First-principles data

Q: What does r2SCAN meta-GGA give for brannerite-type MgV2O6 (C2/m)?
A: The shear modulus is 39 GPa and the Young's modulus is 96 GPa.

Task: estimate the r2SCAN meta-GGA result for PbRbCsSi (I4₁/a, #88).
Answer: shear modulus 7 GPa and Young's modulus 18 GPa

Task: estimate the r2SCAN meta-GGA result for ZrHfO₄ (I4̄m2, #119).
Answer: shear modulus 45 GPa and Young's modulus 124 GPa

Q: What does r2SCAN+rVV10 give for MoO3 (Pmc21)?
A: The shear modulus is 46 GPa and the Young's modulus is 121 GPa.

Task: estimate the r2SCAN meta-GGA result for MnGa2Sn (P21/c).
Answer: shear modulus 40 GPa and Young's modulus 100 GPa

Task: estimate the r2SCAN meta-GGA result for In₄BeZnS₈ (F4̄3m, #216).
Answer: shear modulus 36 GPa and Young's modulus 94 GPa

Task: estimate the r2SCAN+rVV10 result for Co₂Ti₂ScSb₃ (Pmn2₁, #31).
Answer: shear modulus 65 GPa and Young's modulus 165 GPa

Task: estimate the r2SCAN meta-GGA result for Zn₂AsSe (P4̄m2, #115).
Answer: shear modulus 23 GPa and Young's modulus 62 GPa

Task: estimate the r2SCAN+U result for TiMnBi₂O₆ (P2₁, #4).
Answer: shear modulus 34 GPa and Young's modulus 87 GPa

Task: estimate the r2SCAN meta-GGA result for Al₂Sr₃Si₃O₁₂ (Ia3̄d, #230).
Answer: shear modulus 96 GPa and Young's modulus 240 GPa

Task: estimate the r2SCAN meta-GGA result for Sn₂CdMgP₄ (I4̄, #82).
Answer: shear modulus 30 GPa and Young's modulus 79 GPa

Task: estimate the r2SCAN meta-GGA result for GaGe₆As (I4̄2m, #121).
Answer: shear modulus 50 GPa and Young's modulus 121 GPa